First-principles data

Within r²SCAN, the C3 In1 Ti4 (0001) surface (P6_3/mmc) is found to have a surface energy of 1.8 J m⁻².